DFT results

Formula & Method & Result \\
\hline
bimolecular gas-phase exchange Nb(CH$_{3}$)$_{3}$F$_{2}$ + Al(CH$_{3}$)$_{3}$ → Nb(CH$_{3}$)$_{4}$F + Al(CH$_{3}$)$_{2}$F & ωB97X-D3(BJ) & length of the new niobium–carbon bond in the first reaction product 2.16 Å; Mayer bond order of the first product's new niobium–carbon bond 1.08; Hirshfeld charge of Nb in the first product 0.89 e; Al-F distance (new bond, second product) 1.67 Å; Mayer bond order of the new Al-F bond in the second product 1.06; Hirshfeld charge on Al in the second product 0.65 e \\
bimolecular gas-phase exchange Nb(CH$_{3}$O)$_{5}$ + Zn(C$_{2}$H$_{5}$)$_{2}$ → Nb(C$_{2}$H$_{5}$)(CH$_{3}$O)$_{4}$ + Zn(C$_{2}$H$_{5}$)(CH$_{3}$O) & ωB97X-D3(BJ) & length of the new niobium–carbon bond in the first reaction product 2.18 Å; Mayer bond order of the first product's new niobium–carbon bond 1.01; Hirshfeld charge of Nb in the first product 0.93 e; Zn-O distance (new bond, second product) 1.78 Å; Mayer bond order of the new Zn-O bond in the second product 0.90; Hirshfeld charge on Zn in the second product 0.55 e \\